{"compound": "an extra H atom in amorphous W2N", "system": "in one cell, at the highest saddle of the easiest endless path, with nearby atoms W 1.77, W 1.90, W 1.91, W 2.24 Å away", "method": "r²SCAN", "remark": "a learned potential made the glass", "imaginary vibrational frequency of H in the fixed host (lowest of three modes) [cm⁻¹]": 667, "partial-Hessian vibrational frequency (only the H atom displaced, middle of three modes) [cm⁻¹]": 1197, "highest of the three H vibrational frequencies with host atoms fixed [cm⁻¹]": 1894}